Sr3CaS4 (P4/mmm), (110) surface, 5.9 Å film by AM05 (remark: doubtful: it includes the strain energy of another functional's geometry) -> surface energy 0.43 J/m2